Computed values

compound, space group, method, remark, mean electron effective mass [m_e]
BaAgLiSe2, Cmme, DFT (PBEsol), doubtful, 0.25